DFT results

When trirutile TiLi₂F₆ (with the lattice vectors of Li₂MnF₆) is calculated with PBE, the G_Hill is 30.83 GPa, the Hill Young's modulus EH is 78.78 GPa, the elastic stiffness constant C11 is 91.78 GPa, the elastic stiffness constant C12 is 53.98 GPa and the elastic stiffness constant C13 is 32.44 GPa.